Q: What does r²SCAN give for BeSiAsP (space group Cc, #9)?
A: The electric field gradient V_zz at As is -17.0 ×10²¹ V/m², the EFG asymmetry (As) is 0.70, the absolute value of eQV_zz/h at the arsenic nucleus is 128 MHz, the As NQR frequency ν_NQR (highest line) is 69.1 MHz, the electric field gradient V_zz at P is -6.68 ×10²¹ V/m² and the EFG asymmetry (P) is 0.81.

Task: estimate the r2SCAN+rVV10 result for InSbO3 (space group R-3).
Answer: formation energy -1.62 eV per atom

Q: What does r²SCAN give for HfMnFe (space group Imma, #74)?
A: The net spin moment is 1.12 μB per atom.

Task: estimate the r²SCAN result for SrCaPtAu (space group F-43m).
Answer: unscreened free-carrier plasma energy ħω_p 5.56 eV, lowest plasmon excitation energy 10.03 eV, solar absorptivity of the opaque material 43 %, visible light transmittance of a 10 nm film 27 % and mean interband ε″ (800–2500 nm) 2.6